Computed values

1. AgCa2Ni in Pnma: r²SCAN (remark: the magnetic order is undecided) net magnetization 0.1 μ_B/atom
2. CuGe2O5 in P1: r²SCAN net magnetization 0.0 μ_B/atom
3. O5RuW in Cc: r2SCAN+rVV10 net magnetization 0.0 μ_B/atom
4. CaNiSc2 in Pmc21: r²SCAN net magnetization 0.0 μ_B/atom
5. BCuS2 in P-4m2: r²SCAN net magnetization 0.0 μ_B/atom
6. CoN4VY2 in P21/m: r²SCAN net magnetization 0.0 μ_B/atom
7. CaAlIO6 in P312: r²SCAN net magnetization 0.0 μ_B/atom
8. MnPt2AsF3 in Pc: r2SCAN+rVV10 net magnetization 0.0 μ_B/atom
9. AsSSc in Cmcm: r²SCAN net magnetization 0.0 μ_B/atom
10. CaNi5 in P6/mmm: r²SCAN net magnetization 0.4 μ_B/atom
11. GdBi3O6 in P-1: r2SCAN+rVV10 net magnetization 0.0 μ_B/atom
12. As2TeZr2 in Pnma: r2SCAN+rVV10 net magnetization 0.0 μ_B/atom